DFT results

Formula	Space group	System	Functional	Remark	Result	experiment
PdAsP	Cc	-	hybrid DFT (HSE06)	-	theoretical band gap 1.17 eV	PdAsP (phase not stated): band gap 0.45 eV
lead tin selenide Pb₂SnSe₃	Immm	(100) surface plane, 4.3-Å-thick slab	RPBE	doubtful: it includes the strain energy of another functional's geometry	surface energy per unit area 0.13 J/m2	-
indium hafnium oxide In₂Hf₂O₇	C2/m	(010) surface plane, 4.5-Å-thick slab	DFT (PBEsol)	-	average nearest-neighbor distance 1.979 angstrom; height difference between the highest and lowest nuclei in the film 3.334 angstrom; minimum interatomic distance 1.943 angstrom	-
ordered In₀.₅Al₀.₅Sb	P3m1	Si_Al defect, -1.2% (0001) epitaxial strain, dopant fraction 1/9	PET-MAD-S 1.6 (machine-learned potential)	-	energy of substitution 1.20 eV	-
Ga2Al3Sb5	R3m	neutral Sb vacancy (site 1 of 5), 30-atom cell, from the pure elements	PBE+D3(BJ)	doubtful: it includes the strain energy of another functional's geometry	formation energy 2.85 eV	-
3R graphite (carbon)	-	two-dimensional crystal, N = 2 layers	rev-vdW-DF2	-	cleavage energy E_cl 0.39 J/m2	-
HfSn2GeO8	P2/m	-	rSCAN	doubtful: it includes the strain energy of another functional's geometry	alloy formation enthalpy from the P2/m parent compounds HfSn₃O₈ and HfGe₃O₈ 18.42 meV atom⁻¹	-
Si4Ge3C	P-43m	-	DFT (PBE)	-	volume 18.4 Å³ per atom	-
BaSrF2I2	R-3m	(11-20) surface, 4.3 Å film	DFT (PBEsol)	-	surface energy per unit area 0.14 J/m2	-
WZ indium phosphide(112̄0) surface	-	6.3-Å-thick slab	DFT (r2SCAN)	-	conduction band minimum below the vacuum level 4.13 eV	InP (F-43m): electron affinity 4.4 eV (300 K)
InGa₂AsP₂	Cc	-	PET-OMat-S (machine-learned potential)	-	formation energy -0.32 eV per atom	-
magnesium zinc selenide MgZn₂Se₃	Imm2	(010) surface plane, 6.1-Å-thick slab	DFT (PBEsol)	-	surface energy per unit area 0.43 J/m2	-